[r2SCAN+rVV10] NiCu15 (space group P-6m2), neutral O interstitial, 48-atom cell, Cu-rich: E_form = -0.20 eV
[PBEsol] monoclinic Al2 O7 Si2 (space group P21/c): calculated largest energy gap near the Fermi level = 5.019 eV, calculated HOMO-LUMO gap = 5.019 eV
[r2SCAN] monoclinic C1 Mo2 N3 Nb2 (space group P2/m): V/N = 10.4 Å^3/atom
[HSE06] monoclinic Ca1 Ir1 O4 (space group P21/c), Pt(Ir), site fraction 1/4 (remark: doubtful: it includes the strain energy of another functional's geometry): substitutional energy = 1.55 eV
[HSE12s] Co2 Cu1 Ni2, slab cut parallel to the (10-10) plane, ≈8-Å-thick layer with the outermost Ni substituted by Pt, indices in the ordered crystal's lattice basis (remark: doubtful): work function = 4.14 eV
[HSE06] tetragonal As2 Ca1 La2 (space group P4/mbm): average DOS within approximately ±0.2 eV of the Fermi level = 0.213 states/eV per atom
[PBEsol+SOC] B2 RuAl (space group Pm-3m): average DOS within approximately ±0.4 eV of the Fermi level = 0.771 states/eV per atom
[PBEsol] monoclinic Cl1 K2 N2 (space group C2/m): Debye temperature ΘD from the average sound velocity = 265.0 K
[r2SCAN] triclinic Ge7 Se1 Sn1 Te7 (space group P1), neutral Se(Ge) (site 7 of 7), 32-atom host supercell, chemical potentials taken from the elemental phases (remark: doubtful: it includes the strain energy of another functional's geometry): E_form = 1.01 eV
[PBEsol] tetragonal Ca1 Ga2 Ni2(100) surface (space group P4/nmm), 6.2 Å thin film: average DOS within approximately ±0.2 eV of the Fermi level = 0.511 states/eV per atom
[HSE06] orthorhombic Ca2 Ge1 Pt2 (space group Fdd2): average DOS within approximately ±0.4 eV of the Fermi level = 0.297 states/eV per atom
[HSE06] rhombohedral Ag1 Bi2 O6 Pt1 (space group R3), neutral N(i), 30-atom host supercell, chemical potentials taken from the elemental phases (remark: doubtful: it includes the strain energy of another functional's geometry): E_form = 2.57 eV
[r2SCAN+SOC] Nb5Bi (space group Cmmm), (100) surface, 9.2 Å film: average DOS within approximately ±0.2 eV of the Fermi level = 0.852 states/eV per atom
[rev-vdW-DF2] tetragonal Ga9 Sc2 Ti1 (space group P4/mmm), neutral Ti(Ga) (site 3 of 4), calculated in a cell of 24 atoms: average DOS within approximately ±0.4 eV of the Fermi level = 0.506 states/eV per atom
[r2SCAN] cubic Al2 C1 Nb3 (space group P4132), Ni(Al), site fraction 1/8: lattice constant a = 7.072 Å, average bond length at the dopant site (12 nearest neighbors) = 2.834 Å, change in average atomic volume = -0.845 %
[r2SCAN] L12 Fe3Ga, Ge(Ga), site fraction 1/8: lattice constant a = 3.640 Å, average bond length at the dopant site (12 nearest neighbors) = 2.575 Å, change in average atomic volume = -0.090 %
[r2SCAN+rVV10] hexagonal Mo1 Te8 Ti1 W2 (space group P-6m2), neutral V(W), 36-atom host supercell, chemical potentials taken from the elemental phases: E_form = 3.19 eV
[HSE06] cubic Mo1 V1(110) surface (space group Fd-3m), 12.9 Å thin film: average DOS within approximately ±0.2 eV of the Fermi level = 0.729 states/eV per atom
[MACE-MPA-0 (machine-learned potential)] Li2CaPbCl6 (space group R3), neutral Ca-on-Li antisite (site 2 of 2), 30-atom cell, from the pure elements: E_form = -1.12 eV
[SevenNet-l3i5 (machine-learned potential)] orthorhombic Co1 Ge2 Pd1 Ti2 (space group Amm2), Cu(Co) (next to 4 Ge, 2 Pd and 6 Ti), site fraction 1/6: substitutional energy = 0.32 eV
[HSE06] tetragonal C1 Co4 Ga2 Mn2 (space group I4/mmm) (remark: doubtful: it includes the strain energy of another functional's geometry): ΔHf = -0.02 eV atom⁻¹
[r2SCAN+D3(BJ)-ATM+SOC] trigonal N4 Ta2 Ti1 W1 (space group P3m1), Sb(Ta) (site 2 of 2), x_Sb = 12.5%: average DOS within approximately ±0.4 eV of the Fermi level = 0.203 states/eV per atom
[PBEsol] monoclinic La1 O6 Sb1 Sr2 (space group P21/c), neutral V(Sb), calculated in a cell of 40 atoms (remark: doubtful: the cell isn't fully relaxed): total magnetization of the cell = 1.546 μ_B, highest spin magnetic moment among all atomic sites = 0.487 μ_B
[HSEsol] trigonal Ac1 Mg1 O6 Re1 (space group P312): calculated Eg (direct) = 3.127 eV
[r2SCAN] C15 NbCo2 (space group Fd-3m), Bi substituting for Nb, 1 in 8: lattice constant a = 6.713 Å, average bond length at the dopant site (16 nearest neighbors) = 2.881 Å, change in average atomic volume = 1.729 %
[HSE12s] rhombohedral Al2 Ga2 N3 P1 (space group R3m), Sc(Al) (3-fold site), site fraction 1/8: average DOS within approximately ±0.4 eV of the Fermi level = 0.051 states/eV per atom
[HSE06] tetragonal Ag3 Al1 La1(100) surface (space group I4mm), 8.6 Å thin film: calculated energy band gap = 0.00 eV
[r2SCAN+rVV10] monoclinic B4 In1 P3 Sb2 (space group Cm): average DOS within approximately ±0.4 eV of the Fermi level = 0.076 states/eV per atom
[HSE06] tetragonal Bi1 Cs1 Mg1(100) surface (space group P4/nmm), 5.0 Å thin film: E_vac − E_CBM = 1.46 eV
[AM05] orthorhombic Cr5 Mo1 P4 Zr1 (space group Amm2): average DOS within approximately ±0.4 eV of the Fermi level = 1.014 states/eV per atom, spin polarization around the Fermi energy = 10.75 %, highest spin magnetic moment among all atomic sites = 0.479 μ_B
[r2SCAN] ScMnGe (space group P4/nmm), (001) surface, 20.2 Å film (remark: doubtful): work function = 2.90 eV
[r2SCAN+SOC] rhombohedral Cu1 In1 Pd2 Sc4 (space group R-3m): average DOS within approximately ±0.4 eV of the Fermi level = 0.661 states/eV per atom